{"compound": "bimolecular gas-phase insertion step SiF2 + YCl3 → Y(SiClF2)Cl2", "method": "PW6B95-D3(BJ)//ωB97X-D3(BJ)", "remark": "the same calculation in ωB97M-V missed its lab check on activation energies", "enthalpy of activation at 298 K (singlet pathway, from separated reactants) [kJ mol⁻¹]": -29.1}
{"compound": "gas-phase H2S activation by RhCl(CO)2 through oxidative addition to yield RhH(SH)Cl(CO)2", "method": "CCSD(T)//ωB97X-D3(BJ)", "remark": "the same calculation in ωB97M-V missed its lab check on activation energies; its basis overbinds saddles with such heavy atoms, so the barrier is probably too low", "enthalpy of activation at 298 K (singlet pathway, from separated reactants) [kJ mol⁻¹]": -36.8}
{"compound": "the gas-phase addition Mo((CH3)3CN)2Cl2 + N2H4 → Mo((CH3)3CNH)((CH3)3CN)(NH2NH)Cl2", "method": "r²SCAN-D4//ωB97X-D3(BJ) (ωB97X-V for some structures)", "remark": "not checked against measurements", "enthalpy of activation at 298 K (singlet pathway, from separated reactants) [kJ mol⁻¹]": 38.9}
{"compound": "SiCl(CH3)(OH)2 + H2O → SiCl(OH)3 + CH4 (gas-phase protonolysis)", "method": "PBE0-D3(BJ)//ωB97X-D3(BJ)", "remark": "the same calculation in ωB97M-V missed its lab check on activation energies; a lower saddle may exist", "enthalpy of activation at 298 K (singlet pathway, from separated reactants) [kJ mol⁻¹]": 144.4}
{"compound": "protolytic ligand substitution of Al(CH3)3(g) with (CH3)2NNH2(g) that produces Al(CH3N(CH3)NH)(CH3)2(g) and releases CH4(g)", "method": "r²SCAN-D4//ωB97X-D3(BJ)", "remark": "the same calculation in ωB97M-V missed its lab check on activation energies", "enthalpy of activation at 298 K (singlet pathway, from separated reactants) [kJ mol⁻¹]": -10.0}
{"compound": "the gas-phase ligand exchange Nb(N(CH3)2)5 + Si2H6 → NbH(N(CH3)2)4 + CH3N(CH3)SiH2SiH3", "method": "PBE0-D3(BJ)//ωB97X-D3(BJ)", "remark": "not checked against measurements", "enthalpy of activation at 298 K (singlet pathway, from separated reactants) [kJ mol⁻¹]": 41.0}
{"compound": "InCl3 + HBr → InBrCl2 + HCl (gas-phase protonolysis)", "method": "ωB97M-V//ωB97X-D3(BJ)", "remark": "this method missed its lab check on activation energies", "enthalpy of activation at 298 K (singlet pathway, from separated reactants) [kJ mol⁻¹]": -16.0}
{"compound": "gas-phase oxidative addition WCp2 + GeH4 → WH(GeH3)Cp2", "method": "ωB97M-V//ωB97X-D3(BJ)", "remark": "this method missed its lab check on activation energies; spin-contaminated; strong spin-orbit coupling is left out", "enthalpy of activation at 298 K (singlet pathway, from separated reactants) [kJ mol⁻¹]": 26.6}